Calculations on Sb substituting for Ge (Sb_Ge) in hexagonal Ni2Ge [P6_3/mmc, #194] (1 in 12) with r²SCAN yield a ΔE_sub of 0.8 eV.
Calculations on H substituting for O (H_O) (next to 1 Al and 1 Si) in sillimanite (Al2SiO5) (1 in 20) with r²SCAN yield a total spin magnetic moment of the cell of 1 μB and a largest atomic spin magnetic moment of 0.131 μB.
Calculations on Mn substituting for Ti (Mn_Ti) (site 1 of 3) in tetragonal HfTi3C2N2 [P4mm, #99] (1 in 12) with r²SCAN yield a ΔE_sub of 2.9 eV.
With r²SCAN, we obtain for a neutral Mg monovacancy (V_Mg) (14-fold site) in tetragonal Mg3Sc4Al [P4/mmm, #123] (32-atom cell, from the pure elements) a formation energy of 1.9 eV.
Calculations on monoclinic KAs2 (110) [C2/m, #12] (13.7 Å film) with r2SCAN+D3(BJ)-ATM (remark: doubtful: it includes the strain energy of another functional's geometry) yield a surface energy σ of 0.6 J/m^2.
Calculations on orthorhombic La3Pd2Au3 (010) [Cmcm, #63] (10.5 Å film) with HISS yield a vacuum work function of 2.8 eV.
Calculations on Cd substituting for In (Cd_In) (site 1 of 4) in triclinic In4Ga4Se7Te [P1, #1] (1 in 8) with rVV10 yield a length of lattice vector a of 4.002 Å, a unit cell dimension b of 6.987 Å, a c-axis length of 16.90 Å, a mean dopant–neighbour distance over the 4 closest atoms of 2.692 Å and a relative change in volume per atom of -0.864 %.
With r²SCAN, we obtain for rhombohedral Mg3IrO6 [R-3, #148] (remark: not the ground state) a length of lattice vector a of 8.583 Å and a c-axis length of 10.19 Å.
Calculations on orthorhombic LaYCu2Hf4N8 [Amm2, #38] with HSE06 yield a θD from elastic constants of 507.7 K.
Calculations on rhombohedral Y2CI2 [R-3m, #166] with rSCAN yield a directional harmonic mean hole mass ⟨1/mh*⟩⁻¹ of 0.476 m_e.
Calculations on tetragonal NiAuIn4 (101) [P4/mmm, #123] (3.7 Å film) with r²SCAN yield a mean density of states in a window of roughly ±0.2 eV centred on EF of 0.615 states/eV per atom.
Calculations on a neutral N vacancy (next to 6 Cr) in Hf4Cr2CN5 [P-3m1] (48-atom cell) with HSE06 (remark: doubtful) yield a total spin magnetic moment of the cell of 17.84 μB.
With r²SCAN, we obtain for monoclinic AgAuAl2O4 [C2/m, #12] a cell volume per atom of 11 Å³/atom.
Calculations on Ge substituting for Si (Ge_Si) (site 2 of 3) in rhombohedral VNi2Si3 [R3m, #160] (1 in 12) with r²SCAN yield a mean density of states in a window of roughly ±0.4 eV centred on EF of 0.496 states/eV per atom.
With GW (G0W0@r2SCAN), we obtain for neutral interstitial Xe (Xe_i) in trigonal In2TeSe [P-3m1, #164] (32-atom cell) a calculated largest energy gap near the Fermi level of 0.650 eV and a calculated ε(lowest unoccupied) − ε(highest occupied) of 0.650 eV.
With r2SCAN+D3(BJ)+SOC, we obtain for Hf substituting for Y (Hf_Y) in hexagonal YCu2Al3 [P6/mmm, #191] (1 in 6) a mean density of states in a window of roughly ±0.4 eV centred on EF of 0.267 states/eV per atom.
With GGA-PBEsol, we obtain for W substituting for Ta (W_Ta) in hexagonal TaCrGaC [P-6m2, #187] (1 in 8) a mean density of states in a window of roughly ±0.4 eV centred on EF of 0.699 states/eV per atom, a total spin magnetic moment of the cell of 0.000 μB and a largest atomic spin magnetic moment of 0.000 μB.
Calculations on a film with its surfaces parallel to the (110) planes of TiRuRhZn (about 9 Å thick) with HISS+SOC yield a calculated band gap of 0.0 eV.
Calculations on the (11-20) surface of Cs2K2HgSb2 [R-3m] (9.1 Å film) with r²SCAN yield a surface energy σ of 0.2 J/m^2.
Calculations on orthorhombic Cu5P2 [Ibam, #72] with GGA-PBEsol yield a mean density of states in a window of roughly ±0.4 eV centred on EF of 0.275 states/eV per atom.
Calculations on Cu substituting for Ru (Cu_Ru) in hexagonal Ru3Pt [P6_3/mmc, #194] (1 in 18) with r²SCAN yield a ΔE_sub of 0.3 eV.
With r²SCAN, we obtain for S substituting for Se (S_Se) (next to 1 Cu and 2 In) in tetragonal CuIn4AlSe8 [P-42m, #111] (1 in 16) a length of lattice vector a of 5.820 Å, a c-axis length of 11.28 Å, a mean dopant–neighbour distance over the 3 closest atoms of 2.403 Å and a relative change in volume per atom of -0.796 %.
Calculations on monoclinic InAlSe2 [C2/c, #15] with r2SCAN+rVV10 yield a ΔEf of -0.8 eV/atom.
Calculations on Bi substituting for S (Bi_S) (site 2 of 3) in monoclinic TiS3 [P2_1/m, #11] (1 in 24) with SCAN (remark: doubtful: it includes the strain energy of another functional's geometry) yield a ΔE_sub of 1.9 eV.
With GFN1-xTB (tight binding), we obtain for In2Al3GaP4As2 [C2] a cell volume per atom of 23 Å³/atom.
With TM, we obtain for the (11-20) surface of BaLaNO [R3m] (9.4 Å film) (remark: doubtful: it includes the strain energy of another functional's geometry) a surface energy σ of 1.1 J/m^2.
Calculations on a neutral W-on-Mo antisite defect (W_Mo) in cubic TaNbWMo [F-43m, #216] (32-atom cell, from the pure elements) with MACE-MPA-0 (machine-learned potential) yield a formation energy of 0.1 eV.
With r²SCAN, we obtain for monoclinic K2CdSbH (010) [P2_1/m, #11] (9.6 Å film) an electron affinity of 1.8 eV.
With HSE06, we obtain for hexagonal Ti6AuAs2 [P-62m, #189] a mean density of states in a window of roughly ±0.2 eV centred on EF of 0.473 states/eV per atom.
With optB88-vdW, we obtain for W substituting for Cd (W_Cd) in wurtzite CdS [P6_3mc, #186] (1 in 18) (remark: doubtful: it includes the strain energy of another functional's geometry) a ΔE_sub of 3.8 eV.
With GGA-PBEsol, we obtain for Sn substituting for Al (Sn_Al) in orthorhombic RuNiGaAl [Pmmm, #47] (12.5% Sn) a mean density of states in a window of roughly ±0.4 eV centred on EF of 0.372 states/eV per atom.
Calculations on orthorhombic Y2IrNi (110) [Amm2, #38] (8.4 Å film) with HSE12 (remark: doubtful: it includes the strain energy of another functional's geometry) yield a surface energy σ of 1.2 J/m^2.